| compound | system | functional | remark | result |
|---|---|---|---|---|
| gas-phase reaction HfCl3(hmds) → HfCl3 + hmds | hmds: bis(trimethylsilyl)amido | a collision-limit estimate on ωB97M(2)//PBE0-D3(BJ) | not checked against measurements | log₁₀ of the upper-bound high-pressure-limit rate coefficient in s⁻¹ at 200 °C -33.2; log₁₀ of the upper-bound high-pressure-limit rate coefficient in s⁻¹ at 300 °C -23.8; log₁₀ of the upper-bound high-pressure-limit rate coefficient in s⁻¹ at 400 °C -17.2 |
| the aqueous cleavage of the Si-C bond of Si(OH)3-CH2SiH3 (a cluster model of SiC or SiCO) by HF | 3 further explicit waters, etchant at 1 mol/L, dissociative path | ωB97M-V/SMD//B3LYP-D4 | this method missed its lab check | Gibbs energy of activation at 25 °C taken as the largest increase from the reactants or any preceding minimum 156.4 kJ mol⁻¹; lg(k/s⁻¹) per bond from Eyring theory at 25 °C and c(etchant) = 1 mol/L -14.6; log_10 of the second-order transition-state theory rate constant per bond in M⁻¹ s⁻¹ (25 °C, dilute limit) -14.6 |
| aqueous conversion of [Hf(C2O4)(OH)2(H2O)3] (pentagonal bipyramidal, singlet, ligand bound by 2 carboxyl O) to [Hf(C2O4)(OH)2(H2O)4] (dodecahedral, singlet, ligand bound by 2 carboxyl O) | balanced by liquid water; ligand, in any protonation state: oxalate | r2SCAN-D4/SMD//B3LYP-D4 with no outer waters | not checked against measurements | change in standard Gibbs free energy at 25 °C 27.7 kJ mol⁻¹ |
| amorphous InGaZnO_x (In/Ga/Zn molar ratio 1/1/4) | Zn atom (bonded to 4 O; to 5 O without the defect; 3.33 Å from the defect) at an O vacancy (charge +2; the missing O was bonded to 4 Zn; nearest metals Zn at 2.0 Å, Zn at 2.1 Å, Zn at 2.2 Å, Zn at 2.8 Å and Zn at 3.3 Å) | HSE06 on r2SCAN geometries | such values missed their lab check; a learned potential made the glass | ⁶⁷Zn quadrupole coupling constant (C_Q) 45.2 MHz |